Relaxed structures from a DFT study of N on Si's site near the interface of SiO2 on Si(001)

They can include metastable forms and reference structures, such as a clean host or a free molecule. Learned potentials proposed many of the starting structures, and made any amorphous part.

A periodic cell (H12NO172Si331, net moment 1 μB), relaxed in HSE06:
516
Lattice="12.1738 12.1738 0 -12.1738 12.1738 0 -0.3008 0.1299 29.8115" pbc="T T T"
O 0.943 8.254 0.028
O 0.923 20.497 0.031
Si -2.819 11.291 0.138
Si 9.383 11.269 0.139
O 5.96 18.265 0.136
O 3.832 13.479 0.273
O -8.369 13.625 0.263
O 5.672 6.426 0.352
Si 2.424 21.117 0.412
Si 2.491 8.59 0.506
O -1.763 10.132 0.501
O -1.715 22.316 0.545
Si -0.5 7.655 0.63
Si 2.297 12.962 0.577
Si -9.904 13.11 0.577
Si -0.283 3.903 0.731
Si -4.731 6.651 0.691
Si -5.072 10.646 0.664
Si 7.148 10.593 0.681
Si 5.295 14.072 0.726
Si -6.914 14.24 0.713
Si 4.473 17.734 0.65
Si -4.877 18.886 0.739
Si -0.493 19.852 0.672
Si 4.161 5.879 0.786
Si -0.258 16.048 0.76
Si -2.628 3.313 0.915
Si -2.633 15.49 0.911
O -2.296 12.528 1.021
O 9.87 12.541 0.99
N 3.055 7.146 1.444
Si 2.412 10.783 1.702
Si -9.829 10.987 1.697
Si 3.501 19.519 1.832
Si -4.984 8.637 1.94
Si -1.265 9.438 1.918
Si -6.075 12.36 1.946
Si 1.104 2.444 1.961
Si -3.754 5.005 2.05
Si -0.058 5.862 1.962
Si 7.267 8.657 2.018
Si 6.134 12.259 1.97
Si 1.131 14.536 1.958
Si -3.825 17.182 2.014
Si -0.084 18.028 1.995
Si -1.228 21.631 1.973
Si 4.822 15.909 2.069
Si -7.452 16.105 2.062
Si -2.517 13.6 2.239
Si 9.66 13.592 2.228
Si 1.964 6.713 2.882
Si 0.544 10.405 3.145
Si -6.855 8.024 3.241
Si 4.204 11.528 3.173
Si -7.983 11.581 3.153
Si 0.556 22.604 3.193
Si 2.917 3.143 3.316
Si -3.131 9.107 3.329
Si 2.924 15.298 3.313
Si 1.755 18.813 3.268
Si -1.898 5.562 3.389
Si -5.567 16.485 3.406
Si 6.649 16.469 3.409
Si -1.96 17.74 3.374
Si -3.072 21.303 3.394
Si -0.59 1.789 3.456
Si 5.545 8.063 3.462
Si -4.365 12.883 3.454
Si 7.826 12.872 3.463
Si -0.59 13.961 3.461
Si 1.246 8.516 4.405
Si 2.444 5.04 4.564
Si -6.172 6.192 4.635
Si -7.406 9.821 4.631
Si -8.616 13.407 4.564
Si 3.563 13.384 4.561
Si 1.149 20.727 4.559
Si -1.273 3.696 4.691
Si 6.081 6.172 4.727
Si -2.492 7.357 4.747
Si 4.802 9.844 4.711
Si -3.721 10.972 4.67
Si 8.47 10.988 4.711
Si -0.028 12.103 4.705
Si -1.303 15.869 4.684
Si 2.371 17.084 4.715
Si -0.031 24.299 4.735
Si -4.976 14.683 4.783
Si 7.226 14.677 4.795
Si -2.489 19.521 4.783
Si 0.59 4.393 5.949
Si -0.564 7.961 5.932
Si 4.22 5.552 6.019
Si -4.351 6.747 6.045
Si 2.948 9.156 5.96
Si -5.564 10.377 6.011
Si -1.89 11.558 6.032
Si -10.377 12.808 6.017
Si 1.791 12.785 6.009
Si -6.835 14.021 6.02
Si 5.35 14.016 6.018
Si 0.523 16.489 6.037
Si 4.211 17.71 6.03
Si -0.622 20.152 6.035
Si 2.951 21.346 5.978
Si -3.084 3.093 6.081
Si 6.641 10.402 6.07
Si 10.289 11.578 6.071
Si -3.106 15.261 6.073
Si -4.302 18.911 6.123
Si 1.182 2.523 7.309
Si -3.729 4.92 7.406
Si -0.042 6.155 7.355
Si 3.585 7.363 7.37
Si -4.947 8.566 7.398
Si 7.233 8.57 7.435
Si -1.24 9.742 7.362
Si -9.803 10.985 7.377
Si 2.368 10.967 7.367
Si -6.176 12.207 7.372
Si 6.013 12.229 7.405
Si -2.492 13.408 7.378
Si 9.693 13.429 7.404
Si 1.149 14.634 7.353
Si -7.391 15.869 7.367
Si 4.788 15.859 7.372
Si -3.7 17.071 7.448
Si -0.05 18.314 7.396
Si 3.587 19.537 7.373
Si -1.277 21.939 7.426
Si -0.64 1.906 8.706
Si 2.973 3.097 8.727
Si -1.875 5.539 8.721
Si 1.77 6.737 8.734
Si -3.087 9.144 8.732
Si 0.546 10.399 8.743
Si -7.988 11.585 8.74
Si 4.184 11.58 8.737
Si -4.335 12.82 8.719
Si 7.851 12.84 8.748
Si -0.671 14.038 8.73
Si 2.964 15.259 8.725
Si -5.562 16.456 8.749
Si 6.614 16.456 8.746
Si 1.775 18.909 8.745
Si -6.764 7.945 8.758
Si 5.402 7.945 8.768
Si -1.866 17.697 8.77
Si -3.107 21.33 8.787
Si 0.548 22.584 8.755
Si -1.255 3.714 10.088
Si 2.386 4.912 10.1
Si -2.514 7.313 10.112
Si 1.138 8.557 10.079
Si -7.373 9.774 10.101
Si 4.796 9.776 10.108
Si -3.71 10.998 10.068
Si 8.453 11.014 10.101
Si -0.066 12.233 10.099
Si -12.227 12.263 10.088
Si -8.6 13.434 10.078
Si 3.568 13.426 10.077
Si -4.931 14.639 10.101
Si 7.248 14.654 10.115
Si -1.253 15.863 10.112
Si 2.387 17.077 10.101
Si -6.174 18.273 10.128
Si 6.002 18.273 10.121
Si -2.517 19.484 10.139
Si 1.139 20.734 10.083
Si -0.681 7.935 11.442
Si -9.21 9.145 11.428
Si 2.96 9.145 11.433
Si -5.54 10.404 11.433
Si -1.903 11.635 11.44
Si 10.281 11.653 11.437
Si -6.771 14.029 11.435
Si 5.399 14.027 11.432
Si -3.09 3.121 11.452
Si 0.583 4.289 11.46
Si 4.182 5.502 11.512
Si -4.338 6.683 11.486
Si 6.621 10.408 11.452
Si -10.414 12.849 11.467
Si 1.753 12.84 11.466
Si -3.102 15.283 11.456
Si 0.588 16.451 11.469
Si 4.184 17.671 11.506
Si -4.346 18.857 11.502
Si -0.677 20.112 11.45
Si -1.33 9.775 12.749
Si -9.829 10.971 12.747
Si -1.324 21.961 12.746
Si -0.023 6.111 12.795
Si 3.542 7.354 12.843
Si -4.972 8.556 12.757
Si 7.198 8.557 12.772
Si 2.341 10.969 12.755
Si -6.16 12.229 12.807
Si 6.004 12.233 12.816
Si -2.486 13.477 12.811
Si 9.69 13.486 12.809
Si -7.36 15.818 12.843
Si 4.812 15.813 12.837
Si -0.022 18.282 12.794
Si 3.541 19.524 12.834
Si 1.197 2.494 12.879
Si -3.712 4.872 12.904
Si 1.2 14.657 12.884
Si -3.719 17.041 12.91
Si -6.787 7.985 14.132
Si -3.177 9.208 14.093
Si 9.002 9.217 14.092
Si 0.509 10.328 14.075
Si -8.019 11.558 14.106
Si 4.148 11.562 14.118
Si 7.834 12.933 14.15
Si 0.516 22.504 14.07
Si -0.666 1.909 14.196
Si -1.806 5.516 14.172
Si 1.745 6.701 14.236
Si 5.385 7.985 14.151
Si -4.337 12.93 14.153
Si -0.668 14.083 14.199
Si -1.808 17.693 14.169
Si 1.747 18.87 14.231
Si -9.117 15.194 14.282
Si 3.059 15.185 14.281
Si -5.588 16.402 14.274
Si 6.589 16.395 14.259
Si -6.19 6.165 15.45
Si -2.451 7.411 15.405
Si -3.798 11.068 15.42
Si 8.377 11.075 15.421
Si -0.093 12.156 15.402
Si -2.449 19.591 15.403
Si -0.086 24.33 15.399
Si 1.06 8.547 15.545
Si -7.393 9.784 15.517
Si 4.781 9.79 15.529
Si -6.191 18.343 15.479
Si 1.064 20.72 15.534
Si -1.245 3.712 15.622
Si 2.501 4.9 15.598
Si -8.571 13.273 15.61
Si 3.599 13.274 15.625
Si -1.236 15.898 15.623
Si 2.506 17.067 15.589
Si -5.015 14.573 15.749
Si 7.146 14.567 15.743
Si -4.231 6.598 16.615
Si -4.221 18.784 16.63
Si -1.884 11.436 16.702
Si 10.295 11.438 16.699
Si -9.328 9.342 16.798
Si 2.843 9.351 16.806
Si -5.732 10.924 16.752
Si 6.444 10.933 16.761
Si -10.384 12.266 16.788
Si 1.78 12.271 16.795
Si -3.285 3.562 16.869
Si 0.682 4.312 16.926
Si -0.922 8.459 16.86
Si -3.268 15.75 16.877
Si 0.693 16.498 16.932
Si -0.913 20.635 16.855
Si 4.311 5.574 17.003
Si -6.633 13.215 16.992
Si 5.534 13.216 17.013
Si 4.32 17.747 16.976
O -3.873 5.075 17.091
O -3.849 17.265 17.11
O -1.424 9.957 17.227
O -1.421 22.132 17.222
O -9.835 10.811 17.298
O 2.333 10.817 17.304
O 0.37 5.747 17.622
O 0.423 17.94 17.633
H -7.375 16.517 17.694
H 4.812 16.516 17.663
O -4.344 7.63 17.869
H -2.129 12.316 17.874
H 10.056 12.317 17.873
O -4.318 19.818 17.887
O 3.09 8.416 18.143
O -5.312 10.148 18.148
O 3.084 20.58 18.133
O 1.066 3.323 18.166
O 6.877 10.159 18.155
O -10.895 12.917 18.19
O 1.264 12.923 18.193
O 1.046 15.5 18.174
O -2.961 3.118 18.412
O -0.848 7.833 18.364
O -2.924 15.313 18.417
O -0.822 20.018 18.362
Si 4.155 7.293 18.65
Si 4.146 19.446 18.634
Si -0.501 6.342 18.841
Si -5.16 8.667 18.789
Si 7.032 8.682 18.799
Si -0.435 18.542 18.857
Si 1.587 2.071 19.038
O -1.847 5.483 19.012
O -6.642 8.056 18.958
O 5.55 8.062 18.953
Si 1.576 14.249 19.042
O -1.762 17.658 19.049
Si -7.565 13.493 19.21
Si 4.587 13.49 19.239
O 3.185 14.346 19.246
O -8.977 14.334 19.251
Si -2.53 4.145 19.598
Si -2.491 16.334 19.606
O -7.852 11.998 19.819
O 4.281 12.004 19.849
O 3.729 6.711 20.131
O 3.725 18.788 20.066
O 0.374 6.349 20.176
O -4.34 8.811 20.169
O 7.83 8.827 20.192
O -6.544 14.265 20.202
O 0.464 18.607 20.178
O 5.591 14.257 20.252
O 0.767 1.958 20.43
O 0.768 14.134 20.441
O -3.765 16.818 20.443
O -1.418 3.403 20.465
O -3.796 4.591 20.465
O -1.427 15.562 20.503
H -10.065 11.037 20.611
H 2.106 10.985 20.663
O -6.094 17.896 20.803
O 6.051 17.854 20.816
H 2.391 7.953 21.078
O -3.49 11.125 21.138
Si -8.716 11.386 21.067
Si 3.443 11.368 21.11
O -1.595 13.014 21.131
O 10.564 13.048 21.145
O -4.175 13.623 21.12
O 7.96 13.604 21.13
Si -0.653 2.191 21.17
O 8.719 11.129 21.154
Si -0.653 14.341 21.183
Si 4.708 6.341 21.392
Si 4.653 18.469 21.363
H 2.046 20.791 21.392
Si -4.932 4.886 21.55
Si -4.094 9.674 21.512
Si 8.115 9.681 21.534
Si -5.624 14.189 21.529
Si -4.9 17.093 21.532
Si 6.515 14.163 21.574
Si 0.509 6.971 21.654
O 1.688 8.067 21.722
O -8.044 10.047 21.677
O 4.209 10.076 21.708
Si -3.066 12.582 21.666
Si 9.097 12.599 21.678
Si 0.564 19.117 21.699
O -0.818 19.872 22.044
O 1.843 20.059 21.973
O -0.873 7.682 22.064
O -5.451 15.685 22.11
O -7.175 7.644 22.179
O 5.05 7.677 22.218
O -8.81 12.506 22.229
O 6.701 15.658 22.156
O 4.019 5.216 22.319
O -5.519 9.775 22.256
O 6.72 9.785 22.329
O 3.341 12.476 22.288
O 3.973 17.327 22.286
O -3.04 9.003 22.513
O -2.984 21.174 22.505
O 0.77 5.707 22.626
Si -6.993 9.198 22.562
Si 5.233 9.232 22.611
O 0.728 17.821 22.642
O -0.408 2.655 22.699
O 5.837 13.225 22.719
O -6.318 13.261 22.671
O -0.425 14.79 22.719
O -4.421 5.802 22.784
O -4.402 17.991 22.783
O -2.217 4.565 23.2
Si -1.828 8.237 23.225
Si -7.842 13.308 23.238
O -8.301 14.849 23.195
O -2.235 16.706 23.234
Si -1.776 20.406 23.216
O -3.111 12.653 23.281
O 9.037 12.687 23.293
Si 4.316 13.249 23.311
O 3.862 14.794 23.284
Si 3.862 4.227 23.59
Si 3.852 16.368 23.584
Si -1.176 3.512 23.837
Si -3.236 5.631 23.867
Si -1.19 15.647 23.859
Si -3.223 17.812 23.876
O -2.461 7.023 24.096
O -2.407 19.185 24.075
Si 1.063 5.329 24.157
O -0.961 9.165 24.235
O -7.228 9.386 24.16
O 4.982 9.393 24.211
Si 1.049 17.456 24.175
O -0.915 21.325 24.239
O 2.441 4.526 24.274
O 2.437 16.675 24.283
O -0.852 12.399 24.515
O 11.301 12.418 24.496
Si -2.315 13.071 24.613
Si 9.851 13.111 24.611
O -2.07 2.523 24.744
O -0.095 4.334 24.71
O -7.942 12.624 24.709
O -0.102 16.458 24.733
O -7.17 16.666 24.712
O 5.024 16.689 24.657
O 4.226 12.526 24.774
O -2.085 14.66 24.763
O 1.127 6.689 25.009
O -10.49 12.002 24.986
O 1.1 18.817 25.026
O 1.703 11.879 25.09
O 4.789 7.023 25.16
O 4.757 19.214 25.16
O -3.782 5.092 25.28
O -3.792 17.337 25.303
Si -6.787 8.497 25.445
Si 5.418 8.475 25.476
O -5.165 8.511 25.605
O 7.042 8.484 25.636
Si -11.96 12.153 25.644
Si 0.215 12.111 25.68
Si -1.056 9.362 25.848
Si -9.103 12.278 25.785
Si 4.906 5.593 25.895
Si 3.09 12.171 25.886
O -3.127 12.592 25.901
O 9.072 12.639 25.921
Si 4.92 17.77 25.854
Si -1.011 21.537 25.851
O -2.643 9.402 26.118
O -2.6 21.57 26.128
O -0.259 22.911 26.313
O -0.314 10.721 26.351
Si 1.069 7.359 26.474
Si 1.099 19.519 26.475
O 2.234 20.671 26.504
O 0.318 1.306 26.612
O -0.361 8.109 26.617
O 2.216 8.494 26.575
Si -4.16 9.267 26.632
Si 8.053 9.268 26.639
O 0.329 13.449 26.626
O -0.323 20.289 26.641
Si -4.445 5.057 26.744
O -8.91 11.001 26.749
O 6.262 17.897 26.728
O 3.644 5.24 26.82
O -4.75 10.76 26.841
O 7.456 10.765 26.804
O 2.924 13.497 26.81
O -9.268 13.57 26.755
Si -4.445 17.263 26.77
O 3.67 17.361 26.771
O -5.934 17.883 26.786
O 4.799 8.921 26.906
O -7.4 8.987 26.865
O 3.278 10.93 26.926
Si -3.919 12.1 27.198
Si 8.287 12.094 27.2
O -4.691 15.73 27.19
O 7.432 15.715 27.197
Si -8.894 9.47 27.258
Si 3.314 9.366 27.374
Si 1.573 14.049 27.518
Si -10.612 14.094 27.501
O 1.297 6.163 27.553
O 1.378 18.338 27.57
O 1.766 3.536 27.704
O 1.764 15.671 27.666
O -3.485 5.869 27.769
O -4.919 13.228 27.762
O 7.288 13.204 27.79
Si 2.473 17.144 27.821
O -3.515 18.079 27.818
Si 2.432 5.029 27.858
O -4.078 8.46 28.024
O -4.057 20.68 28.058
O -2.878 11.748 28.379
O 9.324 11.697 28.373
Si -4.896 14.705 28.412
Si 7.273 14.687 28.424
Si -3.485 7.152 28.788
O -9.204 9.367 28.844
Si -3.552 19.354 28.849
O 1.289 13.318 28.937
O -10.888 13.356 28.915
O 3.089 9.045 28.966
H -0.2 4.237 29.126
H -6.149 10.549 29.228
O -6.294 14.835 29.237
H -0.175 16.43 29.161
O 3.055 5.334 29.326
O -1.959 7.438 29.311
H 6.054 10.464 29.263
O 5.878 14.751 29.258
O 3.155 17.342 29.278
O -3.634 14.977 29.374
O 8.533 15.009 29.371
O -2.034 19.609 29.433
